DFT results

compound	case	functional	remark	result
amorphous phase of In-Ga-Zn-O with 3:2:1 cation stoichiometry	In atom (bonded to 7 O at 2.03 to 2.59 Å), pristine, quenched model 4	r2SCAN with semicore states	such values missed their lab check, which had only other elements; a learned potential made the glass	¹¹⁵In nuclear quadrupole coupling constant (C_Q) -293 MHz
amorphous InZnO_x (In/Zn = 5/1)	In atom (bonded to 6 O; 3.89 Å from the defect) at an O vacancy holding one H (charge -1; as H on metal; the missing O was bonded to 3 In; nearest metals In at 1.8 Å, In at 2.1 Å, In at 2.4 Å, In at 3.4 Å and In at 3.6 Å)	HSE06 on r2SCAN geometries	such values missed their lab check, which had only other elements; a learned potential made the glass; it may ionize in a larger cell; metals trap two of the electrons, and in HSE06 such forms are almost never as stable as charge +1; the sign means little, as η is near 1	¹¹⁵In nuclear quadrupole coupling constant (C_Q) 145 MHz
amorphous InGaO_x (In/Ga = 2/1)	In atom (bonded to 5 O; 3.65 Å from the defect) at interstitial H (charge -1; as a hydroxyl; nearest metals In at 2.8 Å, In at 2.9 Å, Ga at 2.9 Å, In at 3.0 Å and In at 3.1 Å)	HSE06 on r2SCAN geometries	such values missed their lab check, which had only other elements; a learned potential made the glass; metals trap two of the electrons, and in HSE06 such forms are almost never as stable as charge +1; includes a lasting rearrangement of the glass	¹¹⁵In nuclear quadrupole coupling constant (C_Q) 272 MHz
a-In2O3	In atom (bonded to 6 O; 3.08 Å from the defect) at an O vacancy (charge +2; the missing O was bonded to 4 In; nearest metals In at 2.4 Å, In at 2.4 Å, In at 2.4 Å, In at 2.5 Å and In at 3.1 Å)	HSE06 on r2SCAN geometries	such values missed their lab check, which had only other elements; a learned potential made the glass; the sign means little, as η is near 1	¹¹⁵In nuclear quadrupole coupling constant (C_Q) 157 MHz
amorphous phase of In-Ga-Zn-O with 2:3:1 cation stoichiometry	In atom (bonded to 4 O; to 5 O without the defect; 2.56 Å from the defect) at interstitial H (charge -1; as H on metal; nearest metals Zn at 1.6 Å, Zn at 1.8 Å, In at 2.6 Å, Ga at 3.1 Å and Ga at 3.4 Å)	LAK on r2SCAN geometries	such values missed their lab check, which had only other elements; a learned potential made the glass; usually not the lowest form at this charge; includes a lasting rearrangement of the glass	¹¹⁵In nuclear quadrupole coupling constant (C_Q) 355 MHz
amorphous In-Ga oxide (In:Ga = 1:1)	In atom (bonded to 6 O; to 5 O without the defect; 3.62 Å from the defect) at an O vacancy (charge +2; the missing O was bonded to 3 In and 1 Ga; nearest metals In at 2.4 Å, In at 2.4 Å, Ga at 2.5 Å, In at 2.6 Å and Ga at 3.1 Å)	r²SCAN	such values missed their lab check, which had only other elements; a learned potential made the glass; includes a lasting rearrangement of the glass	¹¹⁵In nuclear quadrupole coupling constant (C_Q) 284 MHz; η_Q 0.50
amorphous In-Ga-Zn oxide (In:Ga:Zn = 3:1:2)	In atom (bonded to 5 O; 3.92 Å from the defect) at an O vacancy holding two H (charge +2; as one H on metal and a hydroxyl; the missing O was bonded to 4 In; nearest metals In at 2.1 Å, In at 2.3 Å, In at 2.3 Å, In at 2.6 Å and Ga at 3.5 Å)	HSE06 on r2SCAN geometries	such values missed their lab check, which had only other elements; a learned potential made the glass	¹¹⁵In nuclear quadrupole coupling constant (C_Q) -201 MHz
amorphous phase of In-Ga-Zn-O with 5:1:6 cation stoichiometry	In atom (bonded to 5 O; 2.30 Å from the defect) at an O vacancy holding one H (charge +1; as H on metal; the missing O was bonded to 1 In and 2 Zn; nearest metals Zn at 1.9 Å, Zn at 2.0 Å, In at 2.3 Å, Zn at 2.8 Å and Zn at 3.1 Å)	r²SCAN	such values missed their lab check, which had only other elements; a learned potential made the glass; includes a lasting rearrangement of the glass	¹¹⁵In nuclear quadrupole coupling constant (C_Q) 294 MHz; η_Q 0.83
amorphous InZnO_x (In/Zn = 1/5)	In atom (bonded to 6 O; 3.64 Å from the defect) at an O vacancy holding one H (charge -1; as H on metal; the missing O was bonded to 4 Zn; nearest metals Zn at 1.9 Å, Zn at 1.9 Å, Zn at 2.0 Å, Zn at 2.5 Å and In at 3.0 Å)	HSE06 on r2SCAN geometries	such values missed their lab check, which had only other elements; a learned potential made the glass; it may ionize in a larger cell; metals trap two of the electrons, and in HSE06 such forms are almost never as stable as charge +1; the sign means little, as η is near 1	¹¹⁵In nuclear quadrupole coupling constant (C_Q) -199 MHz
amorphous phase of In-Ga-Zn-O with 10:1:1 cation stoichiometry	In atom (bonded to 5 O and 1 H; to 5 O without the defect; 2.12 Å from the defect) at interstitial H (charge -1; as H on metal; nearest metals In at 1.9 Å, In at 2.1 Å, Ga at 2.3 Å, Ga at 2.6 Å and In at 2.8 Å)	LAK on r2SCAN geometries	such values missed their lab check, which had only other elements; a learned potential made the glass; usually not the lowest form at this charge	¹¹⁵In nuclear quadrupole coupling constant (C_Q) -208 MHz
amorphous InGaO_x (In/Ga = 3/1)	In atom (bonded to 6 O; 3.24 Å from the defect) at interstitial H (charge -1; as H on metal; nearest metals In at 1.9 Å, In at 2.0 Å, Ga at 2.7 Å, In at 3.2 Å and In at 3.2 Å)	HSE06 on r2SCAN geometries	such values missed their lab check, which had only other elements; a learned potential made the glass; usually not the lowest form at this charge; includes a lasting rearrangement of the glass	¹¹⁵In nuclear quadrupole coupling constant (C_Q) -101 MHz
amorphous In-Ga-Zn oxide (In:Ga:Zn = 3:1:1)	In atom (bonded to 6 O; 2.77 Å from the defect) at interstitial H (charge +1; as a hydroxyl; nearest metals In at 2.6 Å, Ga at 2.7 Å, In at 2.7 Å, In at 2.8 Å and In at 2.8 Å)	r²SCAN	such values missed their lab check, which had only other elements; a learned potential made the glass	¹¹⁵In nuclear quadrupole coupling constant (C_Q) -116 MHz; η_Q 0.35